DFT results

compound; case; theory; remark; result
SiCl4 adsorbed on bare β-Ga2O3(010); coverage 0.73 per nm², intact; r2SCAN+rVV10; "the surface is metastable, as it has a lower form; at best metastable, as a reacted form is lower in r2SCAN+rVV10"; "shortest Cl-Ga bond length between adsorbate and surface 2.39 Å; shortest Si-O bond length between adsorbate and surface 1.80 Å; largest change in Si–Cl bond distance upon adsorption 0.277 Å"
single gas-phase pair of neutral Sc and Zn atoms; for the lowest-energy unrestricted determinant found; scalar-relativistic MP2; unlike r2SCAN's; "number of excess majority-spin electrons at a distance of 0.45 Å 1; number of excess majority-spin electrons at a distance of 1.3 Å 1; number of excess majority-spin electrons at a distance of 1.4 Å 1; number of excess majority-spin electrons at a distance of 2.4 Å 1; number of excess majority-spin electrons at a distance of 2.6 Å 1"
4H-SiC (P63mc) with Al on 2.78% of the C sites (1.3×10²¹ cm⁻³); periodic array of neutral dopants, site beside 4 Si (quasi-cubic), at the undoped r2SCAN lattice, site symmetry 3m, no spin-orbit coupling; HSE06 on r2SCAN geometries; "not checked against measurements; another form is close in energy, and other methods may prefer it"; "theoretical mean energy of the lowest minority-spin impurity band in the gap (above the valence band edge) 1.14 eV; theoretical bottom of the lowest minority-spin impurity band in the gap (above the valence band edge) 1.11 eV; theoretical top of the lowest minority-spin impurity band in the gap (above the valence band edge) 1.29 eV; filling of the lowest minority-spin dopant-induced band in the energy gap 100 %; share on Al of the lowest minority-spin impurity band in the gap 22 %; site-projected weight on the neighbors of Al (lowest in-gap impurity band, minority spin) 35 %"
initially bare GaN(10-10) surface at HCl coverage of 2.0 nm⁻²; A = 0.99 nm² per surface cell; r2SCAN+rVV10; -; "initial mean Bader charge of surface N later bonded to 1 added H -1.59 e; average Bader charge on surface N atoms with 1 added H, after surface modification -1.51 e; mean N–Ga back-bond length before modification, for back bonds that stay intact, surface N bonded to 1 of the added H 1.858 Å; avg. N-Ga back bond length, modified surface, intact bonds, surface N with 1 added H 1.935 Å"